First-principles data

According to optB88-vdW//rev-vdW-DF2, Rh(211) with adsorbed CFO (remark: the same calculation in rev-vdW-DF2 missed its lab check) has a formation energy relative to H<sub>2</sub>O(g), CH<sub>4</sub>(g), HF(g) and H<sub>2</sub>(g) of 1.22 eV.